PBE run on Lu5Cr19C6 (space group Cmmm) finished: highest spin moment of any atom = 1.340 μ_B
PBE run on Li2TaNbO6 (space group Amm2), +3% (100) biaxial strain finished: lattice parameter a = 5.596 Å, b = 6.834 Å, length of lattice vector c = 7.862 Å, calculated density = 4.239 g/cm^3, average nearest-neighbor distance = 1.923 Å, distance from lithium to the closest atom in its first coordination shell = 2.018 Å
PBE run on LaCeBr6 (space group P-6), +2% uniaxial strain along [11-20] finished: length of lattice vector c = 4.386 Å, calculated density = 4.858 g/cm^3, average nearest-neighbor distance = 3.066 Å, distance from bromine to the closest atom in its first coordination shell = 3.052 Å, d_max from Br to its first coordination shell = 3.760 Å, mean ε_trans = -0.456 %
PBEsol run on RhCuAl4 (space group Cmmm), at 15 GPa finished: DOS within ~0.2 eV of EF = 0.377 states/eV per atom
PBEsol run on BaPbHf2O6 (space group P4/mmm) finished: formation energy = -3.06 eV/atom
PBE run on NiFe (space group Pmm2) (remark: doubtful: it includes the strain energy of another functional's geometry) finished: formation energy = -0.02 eV/atom
PET-OMat-S (machine-learned potential) run on InScAl2N4 (space group P3m1), at 6 GPa finished: cell volume per atom = 12.5 Å3/atom
PBE+U run on GdRhAl (space group Pnma) finished: formation energy = -0.85 eV/atom
PBEsol run on TiSiN2O (space group Cc) finished: cell volume per atom = 14.2 Å3/atom
PBEsol run on Hf3SnSSe7, sheet finished: calculated lowest direct bandgap = 0.759 eV
r2SCAN run on cubic CoZrF6 (space group Fm-3m), +2% biaxial strain in the (110) plane finished: total magnetic moment per atom = 0.38 Bohr magnetons per atom
PBEsol run on spinel MgIn2O4 (space group Fd-3m), at 15 GPa finished: calculated band gap = 2.34 eV
PBE run on Cu5Zn8 (space group I-43m), -1% biaxial strain in the (001) plane finished: calculated density = 8.063 g/cm^3, average nearest-neighbor distance = 2.535 Å, distance from copper to the closest atom in its first coordination shell = 2.518 Å, d_max from Cu to its first coordination shell = 2.851 Å, strain perpendicular to the (001) plane = 0.804 %
PBE+D3(BJ) run on GaSb3Te6 (space group Cm) (remark: doubtful) finished: DOS within ~0.2 eV of EF = 0.110 states/eV per atom
revPBE run on ZrVN2 (space group Imm2) (remark: doubtful: it includes the strain energy of another functional's geometry) finished: formation energy = -0.98 eV/atom
Stillinger-Weber (force field) run on MoSe2, sheet, +1.5% biaxial strain in its plane finished: E(ε) − E(0) = 5.816 meV atom⁻¹, mean in-plane 2D stress (positive = tensile) = 1.900 N/m